Calculated properties

AlN (wurtzite), Ga content 16.7% of cation sites, stress-free, one quasi-random Al40Ga8N48 cell, uniform polarization reversal through the layered hexagonal structure by DFT (r2SCAN) (remark: not checked against measurements) → polarisation switching barrier 299.1 meV per formula unit, ΔE(reversed − initial), same dopant site occupancy 0.0 meV per formula unit